Calculations on V2Sn2S3Se5 [P3m1] (spins ferromagnetic) with rev-vdW-DF2 yield a magnetic moment of 0.18 μB per atom.
With DFT-PBEsol, we obtain for Fe4 Ga1 Ni2 Zn1 [P-4m2, tetragonal] a magnetic moment of 1.17 μB per atom.
Calculations on Ag3 Co6 Ru1 [P3m1, trigonal] (+3.6% strain along the [1-100] axis, no transverse cell relaxation) with DFT-r2SCAN yield a magnetic moment of 1.10 μB per atom.
With DFT (LDA), we obtain for Co3 Ir1 Ni2 Ru2 [Pmmm, orthorhombic] ((001) biaxial strain, ε = +0.75%) a magnetic moment of 0.61 μB per atom.
Calculations on K1 O2 Pr1 [R-3m, rhombohedral] with DFT-PBEsol yield a magnetic moment of 0.50 μB per atom.
With rMS-RPBEl, we obtain for TaNbV2O6 [R3] (spins ferromagnetic) a magnetic moment of 0.40 μB per atom.
Calculations on Ba1 Co2 Ge1 [P63/mmc, hexagonal] (under 1.5 GPa) with DFT-HSE06 (remark: doubtful) yield a magnetic moment of 0.92 μB per atom.
With PBEsol+SOC, we obtain for Co1 Fe2 [P-3m1, trigonal] ((0001) biaxial strain, ε = +1.2%) a magnetic moment of 2.28 μB per atom.